{"formula": "tetragonal Ru2HfSi2", "sg": "No. 139", "xc": "SevenNet-0 (machine-learned potential)", "compression modulus [GPa]": 166}
{"formula": "Sc3Pd2Mg", "sg": "P4/mmm", "xc": "PET-OMat-S (machine-learned potential)", "compression modulus [GPa]": 75}
{"formula": "cubic Zr3HfCN3", "sg": "No. 221", "xc": "DFT (r2SCAN)", "compression modulus [GPa]": 263}
{"formula": "trigonal Nb2WTa2C5", "sg": "No. 156", "xc": "DFT (PBEsol)", "compression modulus [GPa]": 317}
{"formula": "NiGaSb", "sg": "R-3m", "xc": "PET-OMat-S (machine-learned potential)", "compression modulus [GPa]": 89}
{"formula": "orthorhombic Cd3BaO4", "sg": "No. 65", "xc": "MACE-MPA-0 (machine-learned potential)", "compression modulus [GPa]": 56}
{"formula": "tetragonal Al2TeSe4", "sg": "No. 87", "xc": "DFT (LDA)", "compression modulus [GPa]": 36}
{"formula": "monoclinic AuMgCsSeS", "sg": "No. 12", "xc": "DFT (PBEsol)", "compression modulus [GPa]": 23}
{"formula": "CdHg4Se5", "sg": "I-4", "xc": "PET-OMAD-S (machine-learned potential)", "compression modulus [GPa]": 50}
{"formula": "rhombohedral CuNiBa2", "sg": "No. 160", "xc": "DFT (PBEsol)", "compression modulus [GPa]": 19}
{"formula": "YCuP", "sg": "P-6m2", "xc": "hybrid DFT (HSE06)", "compression modulus [GPa]": 112}
{"formula": "PdSiTe", "sg": "F-43m", "xc": "DFT (PBEsol)", "compression modulus [GPa]": 102}